Calculated properties

| Compound | Symmetry | Theory | Near-Fermi-level density of states (DOS, window half-width ≈ 0.4 eV) [states/eV per atom] | Spin polarisation of the electronic states near the Fermi level [%] | max. Γ phonon freq. (computed cell) [1/cm] | Maximum local spin moment [μB] | Mixing energy relative to PtNiGa and PtCoGa in the C2/m structure [meV per atom] |
|---|---|---|---|---|---|---|---|
| Pt4CoNi3Ga4 intermetallic | P-1 | PBEsol | 0.607 | -28.04 | 242.3 | 1.281 | 5.455 |